Calculated properties

[r2SCAN+rVV10] one HF molecule on free-standing graphene with a divacancy, dissociated and chemisorbed (remark: bonds of the sheet break open; one such state, which may not be the lowest): center-of-mass distance from the midplane of the sheet = 1.24 Å, lateral dist. from CoM to defect center = 1.00 Å, Bader charge of the molecule's atoms together = -0.59 e, nearest H–C distance (H in the molecule, C in the sheet) = 1.08 Å, nearest F–C distance (F in the molecule, C in the sheet) = 1.36 Å, F-H distance between the molecule's formerly bonded atoms = 2.186 Å